Calculated properties

r2SCAN predicts that α-Si3N4 (space group P31c, No. 159) has a conduction-band effective mass of 0.69 m_0. When Si3N4 (amorphous) is measured, the electron mass is 0.5 m_e (film, approximate value).